Calculated properties

According to GGA-PBEsol, Al on the In site in Ca2Au3InGa4 (P-4m2) (1 in 4) (remark: doubtful) has a density of states within about 0.4 eV of the Fermi level of 0.382 states/eV per atom.
According to v2-sregTM, a neutral vacancy on the Sr sublattice (site 2 of 2) in Sr3NbFe2O9 (P-3m1) (45-atom cell) has a density of states within about 0.4 eV of the Fermi level of 0.193 states/eV per atom, a spin polarisation near the Fermi level of -33.52 %, a net spin moment of the cell of 23.29 μB and a largest spin moment on one atom of 3.398 μB.
At the r²SCAN level, Mg2VO4 (Fd-3m) shows a density of states within about 0.4 eV of the Fermi level of 0.365 states/eV per atom, a spin polarisation near the Fermi level of 100 % and a largest spin moment on one atom of 1.023 μB.
At the r2SCAN+SOC level, Pd substituting for Pt (next to 1 Au and 11 Pt) in Pt8Au (I4/mmm) (1 in 24) shows a density of states within about 0.4 eV of the Fermi level of 1.283 states/eV per atom.
According to GGA-PBEsol, a neutral vacancy on the W sublattice (next to 6 Mo and 2 W) in Nb2W3Mo2 (R-3m) (28-atom cell) has a density of states within about 0.4 eV of the Fermi level of 0.630 states/eV per atom.
According to r²SCAN, TiNbCo2Si2 (Cm) has a density of states within about 0.4 eV of the Fermi level of 0.573 states/eV per atom and an energy of mixing from NbCoSi and TiCoSi in the R-3m structure of -2.758 meV/atom.
At the HSEsol level, ScBiSe (P4/nmm) shows a density of states within about 0.4 eV of the Fermi level of 0.431 states/eV per atom.
At the N12 level, Zr on the vanadium site in Ta2VMoC2 (P3m1) (1 in 4) (remark: doubtful: the average over energy may be far from the value at the Fermi level itself, and can even change the other way) shows a density of states within about 0.4 eV of the Fermi level of 0.445 states/eV per atom.
According to r²SCAN, a neutral Rh-on-In antisite (site 2 of 4) in Y3Rh4In7 (P-1) (28-atom cell) has a density of states within about 0.4 eV of the Fermi level of 0.547 states/eV per atom.
According to MS-B86bl, a neutral vacancy on the W sublattice (8-fold site) in TaW2MoAs6 (Cm) (30-atom cell) has a density of states within about 0.4 eV of the Fermi level of 0.427 states/eV per atom.
At the TM level, Zr6Bi2As (P31m) shows a density of states within about 0.4 eV of the Fermi level of 0.845 states/eV per atom.
At the HSE12s level, SrCaRu2O6 (Amm2) shows a density of states within about 0.4 eV of the Fermi level of 0.265 states/eV per atom.
At the OFR2 level, a neutral Sc vacancy in MgSc2Pd3 (P4/mmm) (24-atom cell) shows a density of states within about 0.4 eV of the Fermi level of 0.540 states/eV per atom.
According to GGA-PBEsol, Al substituting for Ni (site 3 of 3) in Co3Ni5 (Cmmm) (1 in 20) has a density of states within about 0.4 eV of the Fermi level of 1.236 states/eV per atom, a spin polarisation near the Fermi level of -67.03 %, a net spin moment of the cell of 30.88 μB and a largest spin moment on one atom of 1.706 μB.
According to r²SCAN, a neutral Ag vacancy in ScPtAg (P4/nmm) (24-atom cell) has a density of states within about 0.4 eV of the Fermi level of 0.509 states/eV per atom.
At the GGA-PBEsol level, Ni on the Co site (site 1 of 2) in FeCo6Ge (P-6m2) (1 in 18) shows a density of states within about 0.4 eV of the Fermi level of 1.242 states/eV per atom, a spin polarisation near the Fermi level of -36.96 %, a net spin moment of the cell of 29.61 μB and a largest spin moment on one atom of 2.446 μB.